With r²SCAN + SOC, we obtain for electrons in TeSe3O [P1] (remark: The undoped crystal's own electrons and holes change the coefficient by 10 μV/K or more up to 10¹⁸ per cm³ at 900 K, and the second set's often at heavier doping and lower temperature too. Those values hang on the gap, and on giving electrons and holes the same relaxation time. r2SCAN usually makes a gap too narrow. HSE06 gives these bands a gap of 1.70 eV) a maximum power factor divided by relaxation time at 300 K of 9.4 ×10¹⁰ W/(m K² s), a maximum power factor divided by relaxation time at 600 K of 18 ×10¹⁰ W/(m K² s) and a maximum power factor divided by relaxation time at 900 K of 21 ×10¹⁰ W/(m K² s).
With r²SCAN+rVV10, we obtain for ordered Mg₀.₅Cd₀.₅Se [Pmc2₁] a formation enthalpy of -1.1 eV per atom.